DFT results

Crystal	Space group	Method	Remark	Bulk modulus [GPa]
Ag₇Cu₃	P4/mmm	GGA-PBEsol	-	129
Mg₃ZnW₄O₁₆	C2	PET-OMAD-S (machine-learned potential)	-	143
ZrTiPd	I4mm	EAM (force field)	doubtful: it relaxed to a cell whose proportions differ from the given one's by over 8%	142
Ti7Sn4	R-3m	GGA-PBEsol	-	116
Rh₂CoAl₃	P4/mmm	MACE-MPA-0 (machine-learned potential)	-	201
BaScP	P4/nmm	PET-MAD-S 1.6 (machine-learned potential)	-	26
GeSe₂	Fdd2	MACE-MPA-0 (machine-learned potential)	-	18
CsRb₂Ag₃AsP	R3m	HSE06 hybrid DFT	-	22
Sr₂PdCuAs₄	Amm2	GGA-PBEsol	-	76
WTi2VO8	Cmmm	MACE-MPA-0 (machine-learned potential)	not the ground state	187
TiAlBrCl₅	P1	MACE-MPA-0 (machine-learned potential)	-	27
TiPtCu4	F-43m	GGA-PBEsol	-	193
SrCu₂SiS₄	I-42m	GGA-PBEsol	-	66
Ni₅Co₂Cu₄	Cm	MACE-MPA-0 (machine-learned potential)	-	172
Mg₆NiO₈	Fm-3m	HSE12	-	160
In₃Ga₄P₂As₅	Cm	HSE06 hybrid DFT	-	68
La₃Pt₄Zn₃Cd	Cm	PET-OMAD-S (machine-learned potential)	-	94
Si₄CSn₃	Cm	MACE-MPA-0 (machine-learned potential)	-	53
La2Sc2BiSb	I4mm	AM05	-	63
La₂YB₆	R-3m	r2SCAN meta-GGA	-	127
TaV2Ir3Rh3Co3	P-1	r2SCAN meta-GGA	-	297
Y₃Ru₂Ni	P4/mmm	GGA-PBEsol	-	113
RbCuF₃	I4/mcm	GGA-PBEsol	-	41
Pd6Al5	Immm	PET-OMat-S (machine-learned potential)	-	133
Pt10In5Ga	P2/m	r2SCAN meta-GGA	-	184
Ti2CrRh	P4/mmm	PET-OMat-S (machine-learned potential)	-	165
WTi₂VC₄	R3m	PET-OMAD-S (machine-learned potential)	-	278
TaNb3N4O4	Cm	MACE-MPA-0 (machine-learned potential)	-	192
AgSbF₄	P4/mmm	WC	-	84
Ni₂AuInSb	P3m1	GGA-PBEsol	-	131
La3NOS2	C2/m	MACE-MPA-0 (machine-learned potential)	-	69
Ba₄Sr₈MgIn₃	I4mm	PET-OMat-S (machine-learned potential)	-	14